DFT results

compound & system & method & remark & result \\
\hline
CF$_{2}$ on the bare (101) surface of anatase TiO$_{2}$ & molecularly adsorbed at 0.86 per nm² & r²SCAN+rVV10 & at best metastable, as a reacted form is lower in r2SCAN+rVV10 & surface distortion energy 1.17 eV; adsorbate contribution to the deformation energy 0.12 eV; interaction energy of the deformed adsorbate and surface -2.90 eV; nonlocal dispersion contribution to the adsorption energy -0.17 eV; zero-point vibrational energy difference upon adsorption 0.11 eV; highest harmonic wavenumber of the adsorbate 1155 cm⁻¹ \\
Zr(NEtMe)4 adsorbed on TiN(111), with a full layer of NH in the places of the next N & molecularly adsorbed at 0.68 per nm² & r²SCAN+rVV10 & an idealized termination & surface distortion energy 0.03 eV; adsorbate contribution to the deformation energy 0.10 eV; interaction energy of the deformed adsorbate and surface -1.09 eV; nonlocal dispersion contribution to the adsorption energy -0.81 eV \\
EtCOOH adsorbed on fluorinated α-Al2O3(0001), with 15.3 bridging F per nm² & molecularly adsorbed at 0.73 per nm² & r²SCAN+rVV10 & - & surface distortion energy 0.01 eV; adsorbate contribution to the deformation energy 0.00 eV; interaction energy of the deformed adsorbate and surface -0.38 eV; nonlocal dispersion contribution to the adsorption energy -0.25 eV \\
ZrCp(NMe2)3 adsorbed on α-quartz SiO2(0001) with 9.7 geminal silanols per nm² & molecularly adsorbed at 0.70 per nm² & r²SCAN+rVV10 & - & surface distortion energy 0.34 eV; adsorbate contribution to the deformation energy 0.11 eV; interaction energy of the deformed adsorbate and surface -1.32 eV; nonlocal dispersion contribution to the adsorption energy -0.58 eV \\
Si(OEt)4 adsorbed on fluorinated monoclinic HfO2(-111), with 18.3 F per nm² & molecularly adsorbed at 0.76 per nm² & r²SCAN+rVV10 & the surface is metastable, as it has a lower form; a bond of the surface opens & surface distortion energy 2.03 eV; adsorbate contribution to the deformation energy 0.55 eV; interaction energy of the deformed adsorbate and surface -4.41 eV; nonlocal dispersion contribution to the adsorption energy -0.36 eV \\
EtCOOH adsorbed on amorphous Si3N4 with 4.3 NH2 and 4.3 NH per nm² & molecularly adsorbed at 0.86 per nm² & r²SCAN+rVV10 & one small patch, and a learned potential made the glass; the surface is metastable, as it has a lower form & surface distortion energy 0.17 eV; adsorbate contribution to the deformation energy 0.38 eV; interaction energy of the deformed adsorbate and surface -1.61 eV; nonlocal dispersion contribution to the adsorption energy -0.35 eV \\
SiMe3(OH) adsorbed on bare Cu(111) & molecularly adsorbed at 1.14 per nm² & r²SCAN+rVV10 & - & surface distortion energy 0.04 eV; adsorbate contribution to the deformation energy 0.04 eV; interaction energy of the deformed adsorbate and surface -0.82 eV; nonlocal dispersion contribution to the adsorption energy -0.39 eV \\
adsorbed HfCl$_{4}$ on a fluorinated wz-ZnO (10$\bar{1}$0) surface carrying 11.9 F atoms per nm² & molecularly adsorbed at 0.75 per nm² & r²SCAN+rVV10 & the surface is metastable, as it has a lower form; at best metastable, as a reacted form is lower in r2SCAN+rVV10; a bond of the surface opens & surface distortion energy 3.01 eV; adsorbate contribution to the deformation energy 2.08 eV; interaction energy of the deformed adsorbate and surface -7.59 eV; nonlocal dispersion contribution to the adsorption energy -0.76 eV; zero-point vibrational energy difference upon adsorption 0.03 eV; highest harmonic wavenumber of the adsorbate 371 cm⁻¹ \\
benzene adsorbed on bare RuO2(110) & coverage 0.85 per nm², intact & r²SCAN+rVV10 & the slab's magnetism is unchecked; the slab's magnetism is probably much exaggerated & surface distortion energy 2.52 eV; adsorbate contribution to the deformation energy 3.76 eV; interaction energy of the deformed adsorbate and surface -7.67 eV; nonlocal dispersion contribution to the adsorption energy -0.70 eV \\
NH2 adsorbed on Si(100)-(2×1), with one H on each dimer atom & coverage 0.85 per nm², intact & r²SCAN+rVV10 & at best metastable, as a reacted form is lower in r2SCAN+rVV10; a bond of the surface opens & surface distortion energy 2.35 eV; adsorbate contribution to the deformation energy 0.04 eV; interaction energy of the deformed adsorbate and surface -4.08 eV; nonlocal dispersion contribution to the adsorption energy -0.12 eV; zero-point vibrational energy difference upon adsorption 0.17 eV; highest harmonic wavenumber of the adsorbate 3622 cm⁻¹ \\
H2O adsorbed on bare Ni(111) & coverage 1.20 per nm², intact & r²SCAN+rVV10 & - & surface distortion energy 0.06 eV; adsorbate contribution to the deformation energy 0.01 eV; interaction energy of the deformed adsorbate and surface -0.66 eV; nonlocal dispersion contribution to the adsorption energy -0.14 eV; zero-point vibrational energy difference upon adsorption 0.07 eV; highest harmonic wavenumber of the adsorbate 3767 cm⁻¹ \\
HBr/hydroxylated β-Ga$_{2}$O$_{3}$(010) with terminal and bridging OH coverages of 5.8 and 5.8 nm⁻² respectively & molecularly adsorbed at 0.73 per nm² & r²SCAN+rVV10 & at best metastable, as a reacted form is lower in r2SCAN+rVV10 & surface distortion energy 0.13 eV; adsorbate contribution to the deformation energy 0.01 eV; interaction energy of the deformed adsorbate and surface -0.54 eV; nonlocal dispersion contribution to the adsorption energy -0.19 eV; zero-point vibrational energy difference upon adsorption 0.05 eV; highest harmonic wavenumber of the adsorbate 2310 cm⁻¹ \\